Calculated properties

1. C_i point defect near the interface of a-Al2O3 on a-InGaZn4O7, 0.1 Å into the amorphous Al2O3 from interface 2, bonded to 2 O + 1 Zn at charge +3, bonded to 1 Ga + 1 O + 1 Zn at charge 0: HSE (remark: one site in one model; one charge is only metastable; includes a wider rearrangement of the stack; this method missed its lab check) vertical trap level ET − EV(a-InGaZn4O7) for charge 0 → +1 1.66 eV, Franck-Condon shift in the final state of the 0 → +1 charge transition 1.17 eV, ΔQ between the relaxed geometries of charge states +1 and 0 4.2 amu^½ Å